Y2GaP (yttrium gallium phosphide) (space group Cmcm) by Boltzmann equation in r2SCAN (remark: without scattering by electrons; metallic, and in good metals electrons carry most of the heat; the lattice part leaves out scattering by electrons, so may be too high) → charge-carrier thermal conductivity LσT at 300 K calculated with r²SCAN 19.00 W/m·K, lattice thermal conductivity anisotropy ratio κ_max/κ_min at 300 K (BTE, r2SCAN) 2.89, lowest directional κ_L at 300 K (r2SCAN, phonon BTE) 4.44 W/m·K, r2SCAN direction-averaged lattice thermal conductivity κ_L at 300 K 9.4 W/m·K
Ge1 Sc2 Se1 (space group R-3m) by Boltzmann equation in r2SCAN+rVV10 (remark: without scattering by electrons; metallic, and in good metals electrons carry most of the heat; the lattice part leaves out scattering by electrons, so may be too high) → charge-carrier thermal conductivity LσT at 300 K calculated with r²SCAN 29.00 W/m·K, lattice thermal conductivity anisotropy ratio κ_max/κ_min at 300 K (BTE, r2SCAN) 1.05, lowest directional κ_L at 300 K (r2SCAN, phonon BTE) 16.13 W/m·K, direction-averaged lattice thermal conductivity κ_L at 300 K from dispersion-corrected r2SCAN 16.69 W/m·K
Y3InN2 (yttrium indium nitride) (space group P63/mmc) by DFT-r2SCAN (remark: without scattering by electrons; metallic, and in good metals electrons carry most of the heat; the lattice part leaves out scattering by electrons, so may be too high) → carrier thermal conductivity LσT at 300 K calculated with PBEsol 27.00 W/m·K, aa component of the lattice thermal conductivity tensor at 300 K (BTE with r2SCAN force constants) 5.98 W/m·K, κ_L along b at 300 K (r2SCAN, phonon BTE) 5.98 W/m·K, c-axis κ_lat at 300 K from first-principles Boltzmann transport (r²SCAN) 3.23 W/m·K, average lattice thermal conductivity κ_L at 300 K without isotope scattering (Boltzmann transport equation, r2SCAN) 5.07 W/m·K, lattice contribution to the thermal conductivity at 300 K, maximized over direction (Boltzmann equation, r2SCAN functional) 5.98 W/m·K
ScTe2 (space group Immm) by Boltzmann equation in r2SCAN+rVV10 (remark: without scattering by electrons; metallic, and in good metals electrons carry most of the heat; the lattice part leaves out scattering by electrons, so may be too high) → charge-carrier thermal conductivity LσT at 300 K calculated with r²SCAN 18.00 W/m·K, lattice thermal conductivity anisotropy ratio κ_max/κ_min at 300 K (BTE, r2SCAN) 1.27, lowest directional κ_L at 300 K (r2SCAN, phonon BTE) 2.51 W/m·K, direction-averaged lattice thermal conductivity κ_L at 300 K from dispersion-corrected r2SCAN 2.75 W/m·K
BiIn3Te2 (bismuth indium telluride) (space group I4/mmm) by r2SCAN+rVV10 (remark: without scattering by electrons; metallic, and in good metals electrons carry most of the heat; the lattice part leaves out scattering by electrons, so may be too high) → charge-carrier thermal conductivity LσT at 300 K calculated with r²SCAN 30.00 W/m·K, aa component of the lattice thermal conductivity tensor at 300 K (BTE with r2SCAN force constants) 2.81 W/m·K, κ_L along b at 300 K (r2SCAN, phonon BTE) 2.81 W/m·K, c-axis κ_lat at 300 K from first-principles Boltzmann transport (r²SCAN) 1.10 W/m·K, average lattice thermal conductivity κ_L at 300 K without isotope scattering (Boltzmann transport equation, r2SCAN) 2.24 W/m·K, lattice contribution to the thermal conductivity at 300 K, maximized over direction (Boltzmann equation, r2SCAN functional) 2.81 W/m·K
SrGaN (strontium gallium nitride) (space group P4/nmm) by DFT-HSE06 (remark: without scattering by electrons; metallic, and in good metals electrons carry most of the heat; the lattice part leaves out scattering by electrons, so may be too high) → carrier thermal conductivity LσT at 300 K calculated with PBEsol 26.00 W/m·K, BTE-calculated a-axis lattice thermal conductivity κ_L at T = 300 K at the HSE06 level 3.24 W/m·K, b-axis lattice thermal conductivity at 300 K (HSE06, phonon BTE) 3.24 W/m·K, lattice thermal cond. κ_latt ∥ c (T = 300 K, HSE06, Boltzmann eq.) 1.61 W/m·K, mean lattice contribution to the thermal conductivity at 300 K with all elements monoisotopic (Boltzmann equation, HSE06) 2.72 W/m·K, largest principal value of the lattice thermal conductivity tensor at 300 K (HSE06, phonon BTE) 3.24 W/m·K
Hf2AlN MAX phase (space group P63/mmc) by Boltzmann equation in the hybrid HSE06 (remark: without scattering by electrons; metallic, and in good metals electrons carry most of the heat; the lattice part leaves out scattering by electrons, so may be too high) → charge-carrier thermal conductivity LσT at 300 K calculated with r²SCAN 40.00 W/m·K, HSE06 Boltzmann-transport lattice thermal conductivity anisotropy (highest/lowest direction) at 300 K 1.98, lowest directional lattice thermal conductivity at 300 K from the Boltzmann transport equation with HSE06 16.64 W/m·K, HSE06-BTE ⟨κ_l⟩ at 300 K 27.49 W/m·K, orientation-averaged phonon thermal conductivity at 300 K for a crystallite size of 20 nm, calculated with the HSE06 hybrid functional 6.28 W/m·K
Ge3 Te4 (space group R-3m) by Boltzmann equation in r2SCAN+rVV10 (remark: without scattering by electrons; metallic, and in good metals electrons carry most of the heat; the lattice part leaves out scattering by electrons, so may be too high) → charge-carrier thermal conductivity LσT at 300 K calculated with r²SCAN 10.00 W/m·K, lattice thermal conductivity anisotropy ratio κ_max/κ_min at 300 K (BTE, r2SCAN) 4.32, lowest directional κ_L at 300 K (r2SCAN, phonon BTE) 0.56 W/m·K, direction-averaged lattice thermal conductivity κ_L at 300 K from dispersion-corrected r2SCAN 1.8 W/m·K
Sc3AgS (space group Pnma) by Boltzmann equation in the hybrid HSE06 (remark: without scattering by electrons; metallic, and in good metals electrons carry most of the heat; the lattice part leaves out scattering by electrons, so may be too high) → charge-carrier thermal conductivity LσT at 300 K calculated with r²SCAN 7.60 W/m·K, maximum-to-minimum directional phonon thermal conductivity ratio at 300 K from HSE06 1.92, HSE06 lattice thermal conductivity along the least conductive direction at 300 K 2.19 W/m·K, HSE06-BTE ⟨κ_l⟩ at 300 K 3.06 W/m·K